## InGaZnO₄ in a low-density amorphous state at 5.53 g/cm³, In atom (bonded to 4 O; to 5 O without the defect; 3.86 Å from the defect) at interstitial H (charge -1; as H on metal; nearest metals Ga at 1.6 Å, Zn at 1.7 Å, Ga at 3.1 Å, Ga at 3.1 Å and Ga at 3.1 Å)
DFT-r2SCAN results
remark: such values missed their lab check, which had only other elements; a learned potential made the glass; usually not the lowest form at this charge
quadrupole coupling C_Q of ¹¹⁵In: 267 MHz
field-gradient asymmetry η: 0.85